## GaN, beryllium-iron pair (Be_Ga–Fe_Ga), charge -1, spin 5/2, about C1 symmetry, nucleus: Ga with 4 N at 1.93 to 1.96 Å, 3.22 Å from the atom with the most spin
HSE results
⁶⁹Ga quadrupole coupling constant: -3.22 MHz
quadrupole asymmetry parameter: 0.78
site spin magnetisation (Voronoi-cell integration): 0.009 electrons
atomic s spin population ρs (PAW sphere): 0.002 electrons
local p-channel spin population (PAW-sphere projection): 0.004 electrons
integrated d spin density inside the atomic PAW sphere: 0.004 electrons